Q: What does LDA give for a (110)-oriented face-centered cubic copper surface (7.5 Å film)?
A: The γ_surf is 2.1 J/m^2.
Experimentally, Cu (Fm-3m) has a mean surface energy of 1.7 J/m² (approximate, solid-vapour).

Q: What does PBE give for Ag substituting for Cd in Lu2CdS4 in I41/amd (1 in 4)?
A: The substitution energy E_sub is 1.9 eV.

Q: What does r2SCAN give for a 2D slab of 2H-niobium(IV) sulfide (1 layer)?
A: The density of states within about 0.2 eV of the Fermi energy is 0.928 states/eV per atom.

Task: estimate the r2SCAN+rVV10 result for a sheet of ZrSeTe in P3m1 (1 layer).
Answer: CBM depth below vacuum 4.9 eV

Q: What does PBE give for HfZrGe₂O₈ in #6?
A: The cell volume per atom is 19 Å³ per atom.

Task: estimate the PBEsol result for the Al_Co defect in HfCoNiSi₂ in #12 (1 in 6).
Answer: density of states within about 0.4 eV of the Fermi energy 0.547 states/eV per atom

Task: estimate the PBEsol result for Al substituting for Hg (site 1 of 4) in CdHg3Te4 in Pmm2 (1 in 12).
Answer: calculated energy of the lowest unoccupied state relative to the highest occupied state 0.000 eV

Q: What does PBEsol give for the Cu_Zn defect (site 2 of 3) in 6H-zinc(II) sulfide in #186 (1 in 18) (remark: doubtful)?
A: The total spin magnetic moment of the cell is 0.116 μ_B and the largest on-site spin moment is 0.038 μ_B.

Q: What does revPBE+D3(BJ) give for a (112̄0)-oriented wurtzite gallium(III) antimonide surface (8.6 Å film)?
A: The valence band maximum below the vacuum level is 4.7 eV.
Measurements on GaSb (F-43m) find an ionisation energy of 4.8 eV (photoemission threshold).

Q: What does SevenNet-0 (machine-learned potential) give for a (110)-oriented AuIn₄ surface in #68 (11.4 Å film)?
A: The γ_surf is 0.4 J/m^2.

Task: estimate the r2SCAN result for the neutral V_Cr defect in zinc chromite in #141 (28-atom cell, from the pure elements) (remark: doubtful).
Answer: defect formation energy 6.7 eV

Task: estimate the B3LYP+D4 result for a (112̄0)-oriented ordered Cd₀.₂Zn₀.₈S surface in #160 (7.7 Å film).
Answer: valence band maximum below the vacuum level 6.9 eV